Simulation summary

compound & space group & functional & remark & ħ²ω_p² (Drude, E ∥ a) [eV²] & cc component of the squared intraband plasma frequency, (ħω_p,cc)² [eV²] \\
\hline
LaCu2Si2 & I4/mmm & r2SCAN meta-GGA & not checked against measurements & 24.7 & 26.0 \\